First-principles data

r2SCAN meta-GGA run on rhombohedral Sr2PdPtO6 (#148) finished: formation energy per atom = -1.6 eV atom⁻¹
r2SCAN+rVV10 run on triclinic C14H21NO4 (#2) finished: formation energy per atom = -0.2 eV atom⁻¹
r2SCAN meta-GGA run on CuBC4N4 (P-43m) finished: formation energy per atom = 0.2 eV atom⁻¹
r2SCAN meta-GGA run on orthorhombic ScAsSe (#62) finished: formation energy per atom = -1.4 eV atom⁻¹
r2SCAN meta-GGA run on monoclinic Ta6NbMo2 (#12) finished: formation energy per atom = -0.1 eV atom⁻¹
r2SCAN+rVV10 run on C12H12EuNaO12 (C2221) finished: formation energy per atom = -0.9 eV atom⁻¹
r2SCAN+U+rVV10 run on orthorhombic CuClF (#59) finished: formation energy per atom = -1.3 eV atom⁻¹
r2SCAN+rVV10 run on monoclinic BiInBr6 (#5) finished: formation energy per atom = -0.9 eV atom⁻¹
r2SCAN meta-GGA run on PdPt3Cu2 (Fddd) finished: formation energy per atom = -0.1 eV atom⁻¹
r2SCAN meta-GGA run on tetragonal Ca2AlGe2 (#127) finished: formation energy per atom = -0.6 eV atom⁻¹
r2SCAN+rVV10 run on Rb2PtCl4F2 (I4/mmm) finished: formation energy per atom = -1.8 eV atom⁻¹
r2SCAN meta-GGA run on hexagonal V4ZnGeN2 (#187) finished: formation energy per atom = -0.8 eV atom⁻¹
r2SCAN meta-GGA run on Ti8In4BN3 (P-3m1) finished: formation energy per atom = -1.0 eV atom⁻¹
r2SCAN+U run on orthorhombic LiMnCrO4 (#74) finished: formation energy per atom = -2.2 eV atom⁻¹
r2SCAN meta-GGA run on LaAg4 (I4/mmm) finished: formation energy per atom = -0.2 eV atom⁻¹
r2SCAN meta-GGA run on tetragonal SrIrPdGa2 (#129) finished: formation energy per atom = -0.7 eV atom⁻¹
r2SCAN meta-GGA run on monoclinic Ca2GaRhO6 (#14) finished: formation energy per atom = -2.1 eV atom⁻¹
r2SCAN meta-GGA run on monoclinic InSn4Bi (#12) finished: formation energy per atom = 0.2 eV atom⁻¹
r2SCAN+rVV10 run on monoclinic C4H6S4 (#14) finished: formation energy per atom = 0.0 eV atom⁻¹
r2SCAN meta-GGA run on rhombohedral NiIr2Pd (#166) finished: formation energy per atom = 0.1 eV atom⁻¹
r2SCAN meta-GGA run on cubic Cu4AuSb (#216) finished: formation energy per atom = 0.1 eV atom⁻¹
r2SCAN meta-GGA run on cubic Zr6In2H (#225) finished: formation energy per atom = -0.4 eV atom⁻¹
r2SCAN+rVV10 run on monoclinic C14H14S2 (#4) finished: formation energy per atom = 0.0 eV atom⁻¹
r2SCAN+rVV10 run on tetragonal PrAgSb2 (#129) finished: formation energy per atom = -0.8 eV atom⁻¹